Simulation summary

We ran r2SCAN meta-GGA on the C_O–Nb_Hf pair in monoclinic hafnia (q = -1, 4-fold coordinated O site, host O–Hf bond lengths 2.14–2.25 Å) and found that its Bader charge of Hf (one atom 3.0 Å from the defect's centre) is 2.57 e, its Bader charge of O (mean over 2 atoms 3.2 Å from the defect's centre) is -1.29 e, its Bader charge of O (mean over 2 atoms 3.3 Å from the defect's centre) is -1.29 e, its Bader charge of O (one atom 3.4 Å from the defect's centre) is -1.29 e, its Bader charge of O (one atom 3.5 Å from the defect's centre) is -1.35 e and its Bader charge of O (one atom 3.7 Å from the defect's centre) is -1.35 e.